formula, space group, case, functional, remark, result
Ni2Ge, P63/mmc, at 3 GPa, r2SCAN, -, calculated bandgap 0.00 eV
Si3C, P3m1, "ε_biax = +2.4% in the (0001) plane, all other strains zero", LDA, -, mean density of states in a window of roughly ±0.4 eV centred on E_F 0.148 states/eV per atom
defect chalcopyrite CdGa2Te4, I-4, +2.4% biaxial strain in the (001) plane, RPBE, -, calculated E_g (direct) 1.355 eV
BeAu4O6, R-3m, -, PBE, doubtful, c-axis lattice parameter 12.47 Å
Bi2InGaO6, P-6m2, at 1.5 GPa, PBEsol, -, hole effective mass (harmonic mean over directions) 1.317 m_e
Pb3Ti2SnO9, Pm, "(001) biaxial strain, ε = +1.5%", r2SCAN, -, calculated bandgap 2.53 eV
ordered TiSi0.5Ge0.5, P2/m, "(001) biaxial strain, ε = -1.5%", PBEsol, -, V/N 14.6 Å³ per atom
VNbO4, Imm2, -, LAK, -, magnetization M 0.33 μ_B/atom
HfTiCN, R3m, -, LDA, -, mean density of states in a window of roughly ±0.2 eV centred on E_F 0.293 states/eV per atom; mean carrier speed at the Fermi energy 6.718 10⁵ m/s
NbS2Cl2, -, "atomically thin sheet, keeping the NbS2Br2 lattice", HSE06@PBE, -, conduction band minimum below the vacuum level 3.50 eV
La3FeAl2O9, P-3m1, shear strain of +1.8% between the [1-100] and [11-20] directions, PBE, -, largest atomic spin magnetic moment 3.955 Bohr magnetons; strain energy 1.288 meV per atom; shear stress 1.997 GPa
Ti4Ru5Ni, P4/mmm, -, PBE, -, mean density of states in a window of roughly ±0.2 eV centred on E_F 0.745 states/eV per atom; DOS spin polarization near E_F -12.97 %; largest atomic spin magnetic moment 0.631 Bohr magnetons
Zr2Si3C3Sn2, R3m, -, rev-vdW-DF2, -, V/N 16.4 Å³ per atom
RuNiSi2, P2_1, "(001) biaxial strain, ε = -1.2%", PBEsol, -, a 4.505 Å; lattice parameter b 4.547 Å; c-axis lattice parameter 4.613 Å; crystallographic density D_x 7.589 g/cm^3; average nearest-neighbour interatomic distance 2.362 Å; smallest first-neighbour distance of nickel 2.367 Å
AuAg9InBi, Pm, -, vdW-DF-cx, -, V/N 18.5 Å³ per atom
Ti6FeTeS, P-6, -, LAK, -, mean density of states in a window of roughly ±0.2 eV centred on E_F 0.832 states/eV per atom
AlBN2, P3m1, "ε_biax = -3.6% in the (0001) plane, all other strains zero", GW (G₀W₀@PBE), -, calculated bandgap 5.15 eV
ZrW2Mo, P2/m, -, PBE, -, V/N 17.1 Å³ per atom
MgZnSiO4, Imma, "(001) biaxial strain, ε = +1.6%", MACE-MPA-0 (machine-learned potential), -, V/N 10.3 Å³ per atom
ordered WSe1.5S0.5, Cm, "(100) biaxial strain, ε = +3%", GFN1-xTB (tight binding), doubtful, electron band mass 0.62 m_e
CsGaS2-mC16, C2/c, -2.4% biaxial strain in the (001) plane, HSE06@PBE, -, calculated bandgap 4.10 eV
ordered Mg0.125Cd0.5Zn0.375O, Pm, -, SevenNet-0 (machine-learned potential), -, V/N 14.5 Å³ per atom
NaNbS2, P6_3/mmc, "(10-10) biaxial strain, ε = -1.5%", PBE, -, calculated E_g (direct) 1.402 eV
ScCl3, -, sheet, PBEsol, -, conduction band minimum below the vacuum level 4.22 eV